Computed values

a-HfO₂ (6.7 OH/nm²), HfI4 adsorbed on a full inhibitor layer of acetic acid (bound by AcOH + OH* → C2H3O2* + H2O; 6.7 per nm²), less one molecule per cell,, slab cell with a surface area of 1.19 nm² by r2SCAN+rVV10 (remark: one patch of a glass that a learned potential made) => shortest hafnium–oxygen distance, from the molecule to an inhibitor 2.08 angstrom, precursor Hf height above the top non-hydrogen atom of the undisturbed layer 0.3 angstrom, adsorbate net charge from Bader analysis 0.00 e
bare Ru(0001), bis(ethylcyclopentadienyl)ruthenium adsorbed on a full inhibitor layer of acetone (bound by acetone → C3H5O* + ½ H2; 4.4 per nm²), 1.57 nm² cell by transition-state theory on r2SCAN+rVV10 (remark: not checked against measurements; with estimated vibrations) => molecular desorption activation energy from the local Arrhenius slope at 250 °C 0.70 eV, log10(ν_des / s⁻¹) for desorption of the intact molecule at 250 °C 18.2, decadic logarithm of the molecular desorption rate constant in s⁻¹ at 150 °C 9.9, decadic logarithm of the molecular desorption rate constant in s⁻¹ at 250 °C 11.5, decadic logarithm of the molecular desorption rate constant in s⁻¹ at 350 °C 12.6